Computed values

1. Th2Tc3Fe (C2/m): r2SCAN formation energy -0.08 eV per atom
2. GeNbO (C2/m, monoclinic): r2SCAN volume 15.1 Å³ per atom
3. Ta2Se5 (P2_1/m, monoclinic): r2SCAN+rVV10 density 8.04 g/cm³, energy above competing phases 17 meV/atom, cohesive energy 5.13 eV/atom, states at Fermi level 0.18 per eV per atom
4. CoNiIr2 (I-4m2): r2SCAN net magnetic moment 0.00 μB per atom